| compound | symmetry | theory | elastic stiffness coefficient c$_{44}$ [GPa] | ν (Hill average) | longitudinal wave velocity of the polycrystalline aggregate [km s⁻¹] | transverse sound velocity v$_t$ of the polycrystalline aggregate [km s⁻¹] | Debye temperature from elastic constants [K] |
|---|---|---|---|---|---|---|---|
| Zr$_2$Ba$_2$O$_5$ | P4/mmm, No. 123 | DFT (LDA) | 65.73 | 0.246 | 6.057 | 3.514 | 465.3 |
| Sn$_4$AgAu$_2$ | R$\bar{3}$m, No. 166 | PET-MAD-S 1.6 (machine-learned potential) | 14.56 | 0.395 | 3.070 | 1.281 | 149.3 |
| NiRuCo$_4$ | P$\bar{6}$m2, No. 187 | MACE-MPA-0 (machine-learned potential) | 85.77 | 0.288 | 6.035 | 3.295 | 484.6 |
| Ga$_2$Co$_4$FeMn | P4/mmm, No. 123 | MACE-MPA-0 (machine-learned potential) | 147.7 | 0.293 | 6.077 | 3.285 | 479.1 |